## ThRhAs in F-43m
GGA-PBEsol results
remark: without LO-TO splitting
highest-frequency Γ mode without LO–TO splitting: 164 cm-1

## trigonal Zn2SnPbTe4 in P3m1
PET-MAD-S 1.6 (machine-learned potential) results
remark: without LO-TO splitting
highest-frequency Γ mode without LO–TO splitting: 190 cm-1

## cubic Au2Li in Fd-3m
GGA-PBEsol results
remark: without LO-TO splitting
highest-frequency Γ mode without LO–TO splitting: 234 cm-1

## tetragonal AgCu2Au in P4/mmm
PET-OMat-S (machine-learned potential) results
remark: without LO-TO splitting
highest-frequency Γ mode without LO–TO splitting: 194 cm-1

## tetragonal Al7Ir2Ca in I4/mmm
PET-OMat-S (machine-learned potential) results
remark: without LO-TO splitting
highest-frequency Γ mode without LO–TO splitting: 351 cm-1

## Y3Co3Ge in Cmcm
GGA-PBEsol results
remark: without LO-TO splitting
highest-frequency Γ mode without LO–TO splitting: 234 cm-1

## orthorhombic Bi3ScSe2Te4 in Imm2
PET-MAD-S 1.6 (machine-learned potential) results
remark: without LO-TO splitting
highest-frequency Γ mode without LO–TO splitting: 228 cm-1

## trigonal ZnCo3Mn5Ti3 in P3m1
SevenNet-l3i5 (machine-learned potential) results
remark: without LO-TO splitting
highest-frequency Γ mode without LO–TO splitting: 366 cm-1

## triclinic C34H42N6NiS4 in P-1, P = 1.5 GPa
rVV10 results
remark: doubtful: the cell isn't fully relaxed; without LO-TO splitting
highest-frequency Γ mode without LO–TO splitting: 3162 cm-1

## tetragonal Al3MgSr in I-4m2
GGA-PBEsol results
remark: without LO-TO splitting
highest-frequency Γ mode without LO–TO splitting: 355 cm-1

## WOs2Ga in P4/mmm
MACE-MPA-0 (machine-learned potential) results
remark: without LO-TO splitting
highest-frequency Γ mode without LO–TO splitting: 198 cm-1

## tetragonal PbGa8 in I4/mmm
SevenNet-l3i5 (machine-learned potential) results
remark: without LO-TO splitting
highest-frequency Γ mode without LO–TO splitting: 111 cm-1